Computed values

Be2AlCN in No. 160 / HSE06 / calculated electronic band gap: 2.1 eV